{"formula": "L12 AlPt3", "case": "Si(Pt), 16.7% Si", "xc": "DFT (LDA)", "density of states within about 0.4 eV of the Fermi level [states/eV per atom]": 0.408}
{"formula": "Cu3Sn", "sg": "P63/mmc", "case": "Au substituting for Sn, 25% Au", "xc": "DFT-r2SCAN", "density of states within about 0.4 eV of the Fermi level [states/eV per atom]": 0.275}
{"formula": "tetragonal S3Sc4Si", "sg": "I4/mmm", "case": "Se(S) (site 1 of 2), 1 in 12", "xc": "DFT (LDA)", "density of states within about 0.4 eV of the Fermi level [states/eV per atom]": 0.385}
{"formula": "orthorhombic MoRh2", "sg": "Cmcm", "case": "Mo(Rh)⁰ (next to 4 Mo and 8 Rh), 36-atom cell", "xc": "DFT-r2SCAN", "density of states within about 0.4 eV of the Fermi level [states/eV per atom]": 0.759}
{"formula": "rhombohedral GaSb3Te4Y8", "sg": "R-3m", "case": "B(i)⁰, 32-atom cell", "xc": "SOGGA", "density of states within about 0.4 eV of the Fermi level [states/eV per atom]": 0.348}
{"formula": "Zr3Ti2NbN6", "sg": "P3m1", "xc": "DFT-r2SCAN", "density of states within about 0.4 eV of the Fermi level [states/eV per atom]": 0.384}
{"formula": "rhombohedral Al2GaNi4Y", "sg": "R-3m", "case": "Al(Y)⁰, 32-atom cell", "xc": "DFT-PBEsol", "remark": "doubtful: the average over energy may be far from the value at the Fermi level itself, and can even change the other way", "density of states within about 0.4 eV of the Fermi level [states/eV per atom]": 0.497}
{"formula": "cubic Ag3Pt", "sg": "Pm-3m", "xc": "OFR2", "density of states within about 0.4 eV of the Fermi level [states/eV per atom]": 0.333}
{"formula": "tetragonal GeTaTi", "sg": "I4/mmm", "case": "Nb(Ta), 1 in 10", "xc": "DFT-HSE06", "density of states within about 0.4 eV of the Fermi level [states/eV per atom]": 0.418}
{"formula": "tetragonal CaCuO2", "sg": "P4/mmm", "case": "Pt(Ca), 1 in 8", "xc": "DFT (LDA)", "density of states within about 0.4 eV of the Fermi level [states/eV per atom]": 0.314}
{"formula": "tetragonal Ag2CuS4Ti", "sg": "I-42m", "case": "Cr(Ti), 1 in 4", "xc": "DFT (LDA)", "density of states within about 0.4 eV of the Fermi level [states/eV per atom]": 0.469}
{"formula": "tetragonal Al4Ba2GaSi3", "sg": "P-4m2", "case": "Ba(Ga)⁰, 40-atom cell", "xc": "DFT-PBEsol", "density of states within about 0.4 eV of the Fermi level [states/eV per atom]": 0.446}